First-principles data

BaSrZn in F$\bar{4}$3m | DFT-PBEsol | bulk elastic modulus 17 GPa
CoCrO3 in R-3 | DFT-PBEsol | bulk elastic modulus 259 GPa
orthorhombic disilver selenide | DFT-r2SCAN | bulk elastic modulus 65 GPa
Al$_{3}$VO$_{4}$Cl$_{4}$ in Fmm2 | MACE-MPA-0+D3(BJ) (machine-learned potential) | bulk elastic modulus 32 GPa